{"compound": "Cu₂ZnY₂S₅", "space_group": "Cm", "method": "DFT-PBEsol", "mean distance from the Y site to its 4 nearest neighbours [Å]": 2.622}
{"compound": "YInAl2O6", "space_group": "Cm", "method": "DFT-r2SCAN", "mean distance from the Y site to its 4 nearest neighbours [Å]": 2.173}